Task: estimate the r2SCAN+rVV10 result for initially bare Ru(10-10), after adsorbing 8.7 Br per nm² (0.92 nm² cell) (remark: from a provisional projection; r2SCAN+rVV10's magnetism here may be an artefact).
Answer: mean ICOHP of the intact Ru–Ru back bonds before modification, for surface Ru bonded to 1 Br of the added atoms -1.56 eV and ⟨ICOHP⟩ of intact Ru–Ru backbonds, after modification, surface Ru with 1 added Br -1.54 eV